Computed values

Na<sub>5</sub>H<sub>4</sub>Cl in Immm by PBEsol → average high-frequency dielectric constant 3.065, orientationally averaged refractive index in the long-wavelength limit 1.751, lowest Γ-point phonon frequency excluding acoustic modes (imaginary reported as negative) 32.89 1/cm
cubic perovskite CsYbCl3 in Pm-3m, +2.4% uniaxial strain along [110] by r2SCAN (remark: doubtful) → average high-frequency dielectric constant 3.084, orientationally averaged refractive index in the long-wavelength limit 1.756
ZnAt2 in I-42d by PBEsol → average high-frequency dielectric constant 5.827, orientationally averaged refractive index in the long-wavelength limit 2.414, birefringence (n<sub>e</sub> − n<sub>o</sub>) 0.062
LuIn<sub>3</sub>O<sub>4</sub>F<sub>4</sub> in P1 by PBEsol → average high-frequency dielectric constant 3.766, orientationally averaged refractive index in the long-wavelength limit 1.941
BiNbO4 in Cmc21, +2.25% uniaxial strain along [010] by r2SCAN+D3(BJ) → average high-frequency dielectric constant 5.835, orientationally averaged refractive index in the long-wavelength limit 2.416
Ag<sub>2</sub>ZnSiSe<sub>3</sub>S in Pmn2<sub>1</sub> by PBEsol (remark: doubtful) → average high-frequency dielectric constant 7.944, orientationally averaged refractive index in the long-wavelength limit 2.819
LuBr<sub>2</sub>Cl in P1 by GAM → average high-frequency dielectric constant 3.289, orientationally averaged refractive index in the long-wavelength limit 1.814
K<sub>3</sub>RbGe<sub>2</sub>As<sub>4</sub> in Cm, ε_[100] = -2%, uniaxial by PBEsol (remark: doubtful) → average high-frequency dielectric constant 7.222, orientationally averaged refractive index in the long-wavelength limit 2.687
Ba<sub>4</sub>AsSbBr<sub>2</sub> in P2/m by PBEsol (remark: doubtful) → average high-frequency dielectric constant 6.829, orientationally averaged refractive index in the long-wavelength limit 2.613
YCuSnSeS2 in Cc by PBEsol → average high-frequency dielectric constant 11.62, orientationally averaged refractive index in the long-wavelength limit 3.409
InBiTa<sub>2</sub>O<sub>8</sub> in P-1 by N12 → average high-frequency dielectric constant 5.559, orientationally averaged refractive index in the long-wavelength limit 2.358
Fr2K2OBr2 in I4/mmm by PBEsol (remark: doubtful) → average high-frequency dielectric constant 3.197, orientationally averaged refractive index in the long-wavelength limit 1.788